Y2BiO2 (I4/mmm); r2SCAN; shear modulus: 36 GPa; Young's modulus: 94 GPa
wolframite-type ScTaO4 (P2/c, monoclinic); r2SCAN; density: 6.89 g/cm³; cohesive energy: 7.37 eV/atom
CaPb2O3 (Pnma, orthorhombic); r2SCAN; density: 7.09 g/cm³; energy above competing phases: 67 meV/atom; cohesive energy: 4.53 eV/atom
Zn2Si2As3P (C2); the study of doping limits (r2SCAN, against HSE06's band edges); p-type doping limit above the valence-band top: -0.28 eV; n-type doping limit below the conduction-band bottom: 0.33 eV; higher doping limit: 0.33 eV